Calculated properties

## monoclinic SnGe₂Si₃N₈ (Pm, monoclinic), V_Ge× defect (site 2 of 2), vs. pure elements, 28 atoms/cell
PBE results
formation energy: 8.0 eV

## tetragonal KNi₂Se₂ (I4/mmm, tetragonal), V_Ni× defect, vs. pure elements, 25 atoms/cell
PBEsol results
formation energy: 0.3 eV

## trigonal TiMoS₂Se₂ (P3m1, trigonal), S_Se× defect (next to 3 Ti), vs. pure elements, 24 atoms/cell
rev-vdW-DF2 results
remark: doubtful: it includes the strain energy of another functional's geometry
formation energy: -0.5 eV

## Mo2SSe3 (P-6m2), neutral Se vacancy (site 2 of 3), 36-atom cell, from the pure elements
r²SCAN+D3(BJ) results
formation energy: 3.0 eV